Simulation summary

formula & symmetry & case & theory & remark & result \\
\hline
Mo(110) surface with a 1/2 ML (2×1) oxygen overlayer in threefold sites & - & C atom (in C3H9Si; bonded to 3 H and Si; one of 3 alike) of the adsorbed product of the step SiMe3(NMe2) → SiMe3* + NMe2*, coverage 0.89 per nm² & r2SCAN on r2SCAN+rVV10 geometries & the product may have lower forms; the hole is probably overscreened in this small cell & Bader charge of C (with the core hole, counting its charge) -1.42 e; adsorbate's gain of Bader electrons with the core hole (which overstates the charge transfer) 0.31 \\
bare InP(110) & - & C atom (in C3H9Si; bonded to 3 H and Si; one of 3 alike) of the adsorbed product of the step SiMe3(NMe2) → SiMe3* + NMe2*, coverage 0.68 per nm² & r2SCAN on r2SCAN+rVV10 geometries & the product may have lower forms & Bader charge of C (ground state) -0.67 e; Bader charge of C (with the core hole, counting its charge) -1.40 e; adsorbate's gain of Bader electrons with the core hole (which overstates the charge transfer) 0.21; range of the initial-state C 1s shifts over the like atoms (highest less lowest) 0.32 eV \\
clean (110) surface of NiAl & - & C atom (bonded to 3 H and N; one of 8 alike) of intact adsorbed Hf(NMe2)4, coverage 1.08 per nm² & r2SCAN on r2SCAN+rVV10 geometries & - & Bader charge of C (ground state) 0.28 e; Bader charge of C (with the core hole, counting its charge) -0.80 e; adsorbate's gain of Bader electrons with the core hole (which overstates the charge transfer) 0.46; range of the initial-state C 1s shifts over the like atoms (highest less lowest) 0.42 eV \\
Si₃N₄(0001) (β phase, NH₂: 6.0 nm⁻², NH: 6.0 nm⁻²) & - & C atom (in C6H15O3Si; bonded to 3 H and C; one of 3 alike) of the adsorbed product of the step N-H* + Si(OEt)4 → N-Si(OEt)3* + EtOH, coverage 0.67 per nm² & r2SCAN on r2SCAN+rVV10 geometries & the product may have lower forms & Bader charge of C (ground state) -0.02 e; Bader charge of C (with the core hole, counting its charge) -1.10 e; adsorbate's gain of Bader electrons with the core hole (which overstates the charge transfer) 0.07; range of the initial-state C 1s shifts over the like atoms (highest less lowest) 0.16 eV \\
bare Rh(111) slab & - & C atom (in C6H5CoO; bonded to H, 2 C and Co; one of 5 alike) of the adsorbed product of the step CoCp(CO)2 → Co(C5H5)(CO)* + CO*, coverage 1.01 per nm² & r2SCAN on r2SCAN+rVV10 geometries & the product may have lower forms & Bader charge of C (ground state) -0.10 e; range of the initial-state C 1s shifts over the like atoms (highest less lowest) 0.10 eV \\
gaseous (allyl)(cyclopentadienyl)palladium (PdCp(allyl)) & - & C atom (bonded to H, 2 C and Pd; C-C 1.40 to 1.44 Å, C-Pd 2.41 Å; one of 5 alike), isolated molecule & r2SCAN on r2SCAN+rVV10 geometries & - & Bader charge of C (ground state) -0.11 e; Bader charge of C (with the core hole, counting its charge) -1.23 e; range of the initial-state C 1s shifts over the like atoms (highest less lowest) 0.28 eV \\
α-Al₂O₃ & R3̄c & C-Ga pair (C_O–Ga_Al), charge -2, atom: C with 1 Ga at 1.86 Å and 4 Al at 1.88 to 2.01 Å, part of the defect & DFT-r2SCAN & - & Bader charge of C (ground state) -2.59 e \\
bare TiN(100) & - & C atom (bonded to 2 O, and to N of the surface) of intact adsorbed CO2, coverage 0.86 per nm² & r2SCAN on r2SCAN+rVV10 geometries & - & Bader charge of C (ground state) 1.99 e; Bader charge of C (with the core hole, counting its charge) 0.55 e; adsorbate's gain of Bader electrons with the core hole (which overstates the charge transfer) 1.36 \\
gaseous (tert-butylimido)tris(diethylamido)tantalum (Ta(NtBu)(NEt2)3) & - & C atom (bonded to 3 H and C; C-C 1.53 Å; one of 3 alike), isolated molecule & r2SCAN on r2SCAN+rVV10 geometries & - & Bader charge of C (ground state) -0.02 e; Bader charge of C (with the core hole, counting its charge) -1.09 e \\
Si(100)-(2×1), with one F on each dimer atom & - & C atom (in CH3; bonded to 3 H, and to Si of the surface) of reacted AlMe2Cl (split into CH3AlClF (with F from the slab, on F) and CH3 (on Si)), coverage 0.85 per nm² & r2SCAN on r2SCAN+rVV10 geometries & other products may be lower & Bader charge of C (ground state) -0.73 e; Bader charge of C (with the core hole, counting its charge) -1.41 e; adsorbate's gain of Bader electrons with the core hole (which overstates the charge transfer) 0.28 \\
bare Ta(110) slab & - & C atom (in C2H3O; bonded to 3 H and C) of reacted acetic acid (split into C2H3O (on Ta) and OH (on Ta)), coverage 0.81 per nm² & r2SCAN on r2SCAN+rVV10 geometries & other products may be lower & Bader charge of C (ground state) 0.04 e; Bader charge of C (with the core hole, counting its charge) -1.12 e; adsorbate's gain of Bader electrons with the core hole (which overstates the charge transfer) 0.55 \\
bare Ru(0001) & - & C atom (in CH3Al; bonded to 3 H and Al) of reacted AlMe3 (split into CH3Al (on Ru) and 2 × CH3 (on Ru)), coverage 0.99 per nm² & r2SCAN on r2SCAN+rVV10 geometries & other products may be lower & Bader charge of C (ground state) -0.78 e; Bader charge of C (with the core hole, counting its charge) -1.36 e; adsorbate's gain of Bader electrons with the core hole (which overstates the charge transfer) 0.82 \\
clean (100) surface of MgO & - & C atom (bonded to 3 H and N; one of 8 alike) of intact adsorbed Ti(NMe2)4, coverage 0.71 per nm² & r2SCAN on r2SCAN+rVV10 geometries & - & Bader charge of C (ground state) 0.48 e; Bader charge of C (with the core hole, counting its charge) -0.74 e; adsorbate's gain of Bader electrons with the core hole (which overstates the charge transfer) 0.15; range of the initial-state C 1s shifts over the like atoms (highest less lowest) 0.28 eV \\
(101) surface of α-cristobalite SiO₂ with a single-silanol density of 4.9 nm⁻² & - & C atom (in C10H25HfN2O; bonded to 3 H and N; C-N 1.45 Å) of the adsorbed product of the step O-Hf(NEtMe)3* + tBuOH → O-Hf(NEtMe)2(OtBu)* + HNEtMe (earlier: Hf(NEtMe)4 binds at O-H and loses NEtMe as HNEtMe), coverage 0.61 per nm² & r2SCAN on r2SCAN+rVV10 geometries & the product may have lower forms & Bader charge of C (ground state) 0.39 e; Bader charge of C (with the core hole, counting its charge) -0.76 e; adsorbate's gain of Bader electrons with the core hole (which overstates the charge transfer) 0.08 \\
clean NiSi(010) surface (indexed in Pnma with b as the shortest axis) & - & C atom (bonded to 3 H and C) of intact adsorbed acetic acid, coverage 0.89 per nm² & r2SCAN on r2SCAN+rVV10 geometries & the thin slab distorts; the surface is metastable, as it has a lower form; at best metastable, as a reacted form is lower & Bader charge of C (ground state) 0.13 e; Bader charge of C (with the core hole, counting its charge) -1.09 e; adsorbate's gain of Bader electrons with the core hole (which overstates the charge transfer) 0.37 \\
monoclinic HfO₂(1̄11) hydroxylated to 2.3 bridged and 2.3 terminal OH groups/nm² & - & C atom (bonded to 2 O and C) of intact adsorbed tBuCOOH, coverage 0.76 per nm² & r2SCAN on r2SCAN+rVV10 geometries & at best metastable, as a reacted form is lower & Bader charge of C (ground state) 1.62 e \\
O-covered Ir(111) (0.25 ML, fcc sites, 2×2) & - & C atom (in C4H10AlO; bonded to 3 H and Al) of reacted AlMe2(OiPr) (split into C4H10AlO (on Ir and O) and CH3 (on O)), coverage 0.98 per nm² & r2SCAN on r2SCAN+rVV10 geometries & other products may be lower & Bader charge of C (ground state) -0.75 e; Bader charge of C (with the core hole, counting its charge) -1.35 e; adsorbate's gain of Bader electrons with the core hole (which overstates the charge transfer) 0.39 \\
clean (100) surface of TaC & - & surface C atom (bonded to 5 Ta; level with the surface's top heavy atom; one of 13 alike) & r2SCAN on r2SCAN+rVV10 geometries & - & Bader charge of C (ground state) -1.81 e; Bader charge of C (with the core hole, counting its charge) -1.79 e \\
CoSi₂(111) (bare, Si-Co-Si termination) & - & C atom (in C2H5; bonded to 3 H and C; one of 2 alike) of reacted AlEt3 (split into C2H5Al (on Co and Si) and 2 × C2H5 (on Si)), coverage 0.91 per nm² & r2SCAN on r2SCAN+rVV10 geometries & other products may be lower & Bader charge of C (ground state) 0.00 e; Bader charge of C (with the core hole, counting its charge) -1.12 e; adsorbate's gain of Bader electrons with the core hole (which overstates the charge transfer) 0.43 \\
clean (101̄0) surface of AlN & - & C atom (bonded to H and 2 C; C-C 1.39 Å) of intact adsorbed pyridine, coverage 1.08 per nm² & r2SCAN on r2SCAN+rVV10 geometries & - & Bader charge of C (ground state) -0.14 e \\
uncovered, distorted (100) face of TaN in its cubic phase & - & C atom (in C3H9Si; bonded to 3 H and Si; C-Si 1.92 Å) of reacted SiMe3Cl (split into C3H9Si (on Ta) and Cl (on Ta)), coverage 0.65 per nm² & r2SCAN on r2SCAN+rVV10 geometries & the thin slab distorts; the surface is metastable, as it has a lower form; other products may be lower & Bader charge of C (ground state) -0.65 e; Bader charge of C (with the core hole, counting its charge) -1.38 e; adsorbate's gain of Bader electrons with the core hole (which overstates the charge transfer) 0.46 \\
ZrO₂(1̄11) (monoclinic, hydroxylated, bridging OH at 4.5 nm⁻²) & - & C atom (in C6H13S; bonded to 2 H, C and S) of reacted HexSH (split into C6H13S (on Zr) and H (on O)), coverage 0.75 per nm² & r2SCAN on r2SCAN+rVV10 geometries & other products may be lower & Bader charge of C (ground state) -0.04 e; Bader charge of C (with the core hole, counting its charge) -1.06 e; adsorbate's gain of Bader electrons with the core hole (which overstates the charge transfer) 0.19 \\
clean (110) surface of RuAl & - & C atom (bonded to 3 H and Al) of intact adsorbed AlMe3, coverage 1.00 per nm² & r2SCAN on r2SCAN+rVV10 geometries & - & Bader charge of C (ground state) -0.72 e; Bader charge of C (with the core hole, counting its charge) -1.37 e; adsorbate's gain of Bader electrons with the core hole (which overstates the charge transfer) 0.56 \\
bare Co(0001) slab & - & C atom (in C6H15NSi; bonded to 3 H and C; one of 4 alike) of reacted SiH3(NiPr2) (split into C6H15NSi (on Co) and 2 × H (on Co)), coverage 1.19 per nm² & r2SCAN on r2SCAN+rVV10 geometries & other products may be lower & Bader charge of C (ground state) -0.01 e \\
gaseous 1-isopropylcyclopentadiene (iPrCpH) & - & C atom (bonded to H and 2 C; C-C 1.35 to 1.50 Å), isolated molecule & r2SCAN on r2SCAN+rVV10 geometries & - & Bader charge of C (ground state) -0.04 e; Bader charge of C (with the core hole, counting its charge) -1.20 e \\
gaseous trimethoxo(pentamethylcyclopentadienyl)titanium (Ti(C5Me5)(OMe)3) & - & C atom (bonded to 3 C and Ti; one of 5 alike), isolated molecule & r2SCAN on r2SCAN+rVV10 geometries & - & Bader charge of C (ground state) -0.26 e; Bader charge of C (with the core hole, counting its charge) -1.26 e; range of the initial-state C 1s shifts over the like atoms (highest less lowest) 0.13 eV \\
a-InGaZnO₄ functionalized with OH at 6.9 groups/nm² & - & C atom (bonded to 3 H and C; one of 4 alike) of intact adsorbed Si(OEt)4, coverage 0.86 per nm² & r2SCAN on r2SCAN+rVV10 geometries & one small patch, and a learned potential made the glass; the surface is metastable, as it has a lower form; partly dissociated, with a bond stretched by over 18%; a bond of the surface opens & Bader charge of C (ground state) -0.01 e; Bader charge of C (with the core hole, counting its charge) -1.15 e; adsorbate's gain of Bader electrons with the core hole (which overstates the charge transfer) 0.07; range of the initial-state C 1s shifts over the like atoms (highest less lowest) 0.45 eV \\
gaseous bis(dimethylamino)silane (SiH2(NMe2)2) & - & C atom (bonded to 3 H and N; one of 4 alike), isolated molecule & r2SCAN on r2SCAN+rVV10 geometries & - & Bader charge of C (ground state) 0.42 e; Bader charge of C (with the core hole, counting its charge) -0.76 e \\
bare W(110) slab & - & C atom (in C2H5O; bonded to 3 H and C) of reacted Si(OEt)4 (split into C6H15O3Si (on W) and C2H5O (on W)), coverage 0.88 per nm² & r2SCAN on r2SCAN+rVV10 geometries & other products may be lower & Bader charge of C (ground state) -0.01 e; Bader charge of C (with the core hole, counting its charge) -1.10 e; adsorbate's gain of Bader electrons with the core hole (which overstates the charge transfer) 0.48 \\
gaseous (tert-butyl)arsine (AsH2(tBu)) & - & C atom (bonded to 3 H and C; one of 3 alike), isolated molecule & r2SCAN on r2SCAN+rVV10 geometries & - & Bader charge of C (ground state) -0.04 e; Bader charge of C (with the core hole, counting its charge) -1.13 e; range of the initial-state C 1s shifts over the like atoms (highest less lowest) 0.07 eV \\
bare Cu(111) slab & - & C atom (in C6H6N; bonded to H and 2 C, and to Cu of the surface) of the adsorbed product of the step aniline → NHPh* + H* (aniline dissociates at a bond to H), coverage 1.14 per nm² & r2SCAN on r2SCAN+rVV10 geometries & the product may have lower forms & Bader charge of C (ground state) -0.06 e; Bader charge of C (with the core hole, counting its charge) -1.28 e; adsorbate's gain of Bader electrons with the core hole (which overstates the charge transfer) 0.61 \\
4H-SiC & - & B-vacancy pair (B_Si–V_C), 4H polytype, charge +1, on the C site with 4 Si at 1.88 to 1.90 Å and the Si site with 4 C at 1.89 to 1.90 Å, atom: C with 1 B at 1.64 Å and 3 Si at 1.91 to 1.92 Å, 1.6 Å from the defect & DFT-r2SCAN & the vacancy's electrons may be shared out unevenly & Bader charge of C (ground state) -2.61 e; change in the Bader charge of C (from the perfect crystal) 0.12 e \\